Computed values

Task: estimate the TASK on r²SCAN+rVV10 geometries result for 2H-phase WSe2 (P63/mmc) with 1% N-for-Se substitution (dopant concentration 3.2×10²⁰ cm⁻³) (bulk layered host at its undoped r2SCAN+rVV10 lattice constants, regularly spaced neutral dopants, without spin-orbit effects) (remark: not checked against measurements; its carriers are neither clearly free nor bound).
Answer: energy of the conduction valley at 0.25 along K→H above the CBM, undoped host 0.186 eV, Δ(E_valley − E_CBM) on doping for the conduction valley at fraction 0.25 from K toward H -0.027 eV and depth of the K hole valley below the top of the valence band in the undoped host 0.222 eV

Task: estimate the r²SCAN on r²SCAN+rVV10 geometries result for 2H-phase WSe2 (P63/mmc) with 2.08% S-for-Se substitution (dopant concentration 6.7×10²⁰ cm⁻³) (bulk layered host at its undoped r2SCAN+rVV10 lattice constants, regularly spaced neutral dopants, without spin-orbit effects) (remark: not checked against measurements).
Answer: energy of the conduction valley at 0.25 along K→H above the CBM, undoped host 0.255 eV, Δ(E_valley − E_CBM) on doping for the conduction valley at fraction 0.25 from K toward H -0.018 eV, depth of the K hole valley below the top of the valence band in the undoped host 0.225 eV and change in the K-point valence valley depth below the VBM due to doping 0.013 eV